Within r2SCAN+rVV10, the Al2MgS4 (0001) surface in P-3m1, #164 is found to have an ionization potential of 5.61 eV. C in Immm, #71 was studied in GW (G₀W₀@r2SCAN), where its theoretical band gap equals 1.77 eV. Measurements on C (diamond, Fd-3m) find a band gap of 5.4 eV (298 K).